First-principles data

Calculations on an I atom (bonded to Si) of intact adsorbed SiH2I2 on Si(100)-(2×1), with one NH2 and one H on each dimer, and every NH2 on the same side of the row (coverage 0.85 per nm²) with PBEsol ΔSCF on r2SCAN+rVV10 geometries (remark: not checked against measurements; at best metastable, as a reacted form is lower) yield an I 3d5/2 binding energy minus that of I bonded to Si in gaseous SiH₂I₂ of -2.46 eV.
Calculations on Mg_4 cluster on the bare WC(0001) surface with W as the outermost layer (lowest form found, unreacted with the surface) with PBEsol (remark: the same calculation in r2SCAN+rVV10 missed its lab check) yield a per-atom dissociation energy of the supported cluster into isolated adatoms of 0.24 eV, a formation energy per metal atom (reference: bulk metal) of -0.34 eV, a cohesive energy per atom of the adsorbed cluster, including its bonding to the surface, vs. free atoms (positive = bound) of 2.06 eV and an energy cost of dividing into two surface-bound clusters with 2 and 2 atoms of 0.43 eV.
With ωB97M-V/C-PCM//B3LYP-D4, we obtain for the aqueous oxidation of the Si-H bond of Si(SiH3)F2-H (a cluster model of silicon) by H2SO5 (3 further explicit waters, etchant at 1 mol/L, its parts already together, multistep oxidation) (remark: this method missed its lab check) a ΔG of the reactant complex vs. separated reactants (25 °C) of 22.5 kJ/mol, a Gibbs free energy change for forming the intermediate adduct from the separated reactants at 25 °C of 74.3 kJ/mol, a Gibbs energy at 25 °C of the second activated complex (formation of H–O, scission of Si–H and O–O, transfer of hydrogen) taking the separated reactants as zero of 112.2 kJ/mol and a Gibbs free energy change from the separated reactants to the product complex at 25 °C of -437.7 kJ/mol.
Calculations on a C atom (bonded to 3 H and N; one of 2 alike) of intact adsorbed HNMe2 on hydroxylated m-ZrO₂(1̄11) at a bridging OH coverage of 4.5 nm⁻² (coverage 0.75 per nm²) with r2SCAN ΔSCF on r2SCAN+rVV10 geometries (remark: not checked against measurements) yield a ΔEB(C 1s) vs. C bonded to 3 H and N in gas-phase HNMe2 of -0.76 eV, an initial-state part of the C 1s shift (relative to C bonded to 3 H and N in gaseous HNMe2) of 0.65 eV and a final-state (screening) part of the C 1s shift (relative to C bonded to 3 H and N in gaseous HNMe2) of -1.41 eV.
Calculations on K interstitial migration in anatase TiO₂ (path: the lowest for long-range travel, charge +1) with r2SCAN (remark: not checked against measurements) yield a migration barrier at a hydrostatic volumetric strain of -1.5% of 0.857 eV, a migration barrier at a hydrostatic volumetric strain of +1.5% of 0.763 eV, a minimum hopping barrier among orientations at ε = -1% under uniaxial stress σ ∥ [100] of 0.835 eV and a minimum hopping barrier among orientations at ε = +1% under uniaxial stress σ ∥ [100] of 0.755 eV.
With r2SCAN, we obtain for In at the Σ5 (001) twist grain boundary in bcc Mo (substituting for Mo 1.7 Å from the boundary plane, one solute atom per 0.99 nm²) (remark: this method missed its lab check) a segregation energy relative to a substitutional site in bulk Mo (negative = favorable segregation) of -0.60 eV.
With binary-encounter-Bethe (BEB) theory on G0W0 levels//ωB97X-D3(BJ), we obtain for gaseous Si(O)MeCl (name: chloro(methyl)oxosilicon) (remark: not checked against measurements) a k_ion (Maxwellian electrons, kBT = 2 eV) of 1.5e-16 m³/s, a k_ion (Maxwellian electrons, kBT = 3 eV) of 1.6e-15 m³/s, a k_ion (Maxwellian electrons, kBT = 5 eV) of 1.2e-14 m³/s and a k_ion (Maxwellian electrons, kBT = 10 eV) of 6.9e-14 m³/s.
Calculations on the gas-phase dissociative ionization e⁻ + Se(NHMe)(NEtMe) → Se(NHMe)⁺ + NEtMe + 2 e⁻ with CCSD(T)//ωB97X-D3(BJ) (remark: not checked against measurements) yield a 0 K thermochemical limit for the reaction of 9.90 eV.